First-principles data

Crystal	Symmetry	System	Functional	Remark	Energy relative to the ferromagnetic start [meV per Co atom]
C1 Co3 Zn1	Pm-3m	non-spin-polarized	AM05	doubtful: it includes the strain energy of another functional's geometry	2.09
Al1 Co1	R-3m	spins antiparallel between neighbouring (11-20) planes	DFT (PBE)	doubtful: it includes the strain energy of another functional's geometry	23.68
CoAg2Al	P3m1	no spin	DFT (PBEsol)	doubtful: it includes the strain energy of another functional's geometry	38.02
L10 CoPt	P4/mmm	spins alternating (001) planes	DFT (r2SCAN)	doubtful: it includes the strain energy of another functional's geometry	21.88
Co2 H6 Sn1 Zr1	Amm2	spins antiparallel between neighbouring (100) planes	optB86b-vdW	doubtful: it includes the strain energy of another functional's geometry	-0.07
Co2 O1 S1	P-4m2	non-spin-polarized	DFT (r2SCAN)	doubtful: it includes the strain energy of another functional's geometry	105.9
CoAg	P-6m2	no spin	DFT (PBEsol)	-	321.6
Co3 Pd2	I4/mmm	non-spin-polarized	SCAN	doubtful: it includes the strain energy of another functional's geometry	759.7
Co1 Zn1	P6/mmm	non-spin-polarized	DFT (PBEsol)	doubtful: it includes the strain energy of another functional's geometry	124.2